Computed values

Mo5Si3 in I4/mcm, no. 140, Si-on-Mo antisite defect, Wyckoff position 16k, occupied by Mo
functional: RPBE + dilute-defect thermodynamics
remark: not checked against measurements
low-T effective defect formation energy, E_f^eff, for the on-stoichiometry crystal: 2.21 eV

PdAl in P2_13, no. 198, Al-on-Pd antisite defect
functional: r2SCAN + dilute-defect thermodynamics
remark: not checked against measurements
low-T effective defect formation energy, E_f^eff, for the on-stoichiometry crystal: 1.58 eV

ScSi in Cmcm, no. 63, Sc-site vacancy
functional: r2SCAN + dilute-defect thermodynamics
remark: not checked against measurements
low-T effective defect formation energy, E_f^eff, for the on-stoichiometry crystal: 2.12 eV

HfAl in Cmcm, Al vacancy
functional: RPBE + dilute-defect thermodynamics
remark: not checked against measurements
low-T effective defect formation energy, E_f^eff, for the on-stoichiometry crystal: 2.02 eV